First-principles data

When the reaction [C5H7O2]* + Hf(NEtMe)4 → NEtMe* + [C5H7O2]Hf(NEtMe)3 (Hf(NEtMe)4 = tetrakis(ethylmethylamido)hafnium) at a full inhibitor layer of acetylacetone (enol) (bound by Hacac + NH2* → C5H7O2* + NH3; 3.4 per nm²) on a-Si3N4 with 4.3 NH2/nm² and 4.3 NH/nm² (in-plane cell area 1.16 nm², pressure of the gas 10 Pa) is calculated with transition-state theory on r2SCAN+rVV10 (remark: not checked against measurements; from a constrained structure, not a true saddle; its edge-sharing tetrahedra may be unusually reactive; one patch of a glass that a learned potential made; other bonds change too; the final products' energy is unknown; the slab has a lower form; with estimated vibrations), the log10 of the net rate per site in s⁻¹ at 150 °C, ignoring competing reactions is -65.0, the log10 of the net rate per site in s⁻¹ at 250 °C, ignoring competing reactions is -53.6 and the log10 of the net rate per site in s⁻¹ at 350 °C, ignoring competing reactions is -45.8. When the reaction [C4H10O3P]* + Mo(cht)(CO)3 → [C4H10O3P]Mo(cht)(CO)2* + CO (Mo(cht)(CO)3 = tricarbonyl(cycloheptatriene)molybdenum) at a full inhibitor layer of butylphosphonic acid (bound by BuPO3H2 + OH* → PC4H10O3* + H2O; 3.4 per nm²), less one molecule per cell, on amorphous SiO2 with 4.1 OH/nm² (in-plane cell area 1.45 nm², pressure of the gas 10 Pa) is calculated with transition-state theory on rev-vdW-DF2//r2SCAN+rVV10 (remark: not checked against measurements; an unconfirmed saddle; one patch of a glass that a learned potential made; the separated products may be too high; the slab has a lower form; with estimated vibrations), the log10 of the net rate per site in s⁻¹ at 150 °C, ignoring competing reactions is -9.8, the log10 of the net rate per site in s⁻¹ at 250 °C, ignoring competing reactions is -8.1 and the log10 of the net rate per site in s⁻¹ at 350 °C, ignoring competing reactions is -6.9.